r2SCAN + one-dimensional multiphonon theory with HSE06 coupling run on zinc-blende Si0.5Ge0.5 (space group F-43m, No. 216), Pt on the Si site, ordered alloy, total magnetic moment 2 μB for q = 0 and 1 μB for q = -1 (remark: the same atoms are lower as another defect; the spin is unsure; a lower electronic state was found; the carrier changes its orbital on the way; from an extrapolated curve; such values missed their lab check badly, and real capture can be far faster) finished: direct multiphonon capture cross-section at 300 K (electron capture at charge 0) = 5.5e-16 cm²
transition-state theory on r2SCAN+rVV10 run on amorphous SiO2 with 4.1 OH per nm², reaction O-[C3H9Si]* + MoO2Cl2 → O-MoOCl2(O[C3H9Si])* at a full inhibitor layer of (dimethylamino)trimethylsilane (bound by SiMe3(NMe2) + H* → SiC3H9* + C2H7N; 2.8 per nm²), 1.45 nm² cell, gas at 10 Pa (remark: not checked against measurements; an unconfirmed saddle; one patch of a glass that a learned potential made; the slab has a lower form; with estimated vibrations) finished: log10 of the prefactor of the reaction from the adsorbed state in s⁻¹ (400 °C) = 11.9, log10 of the rate constant of the reaction from the adsorbed state in s⁻¹ (400 °C) = 1.6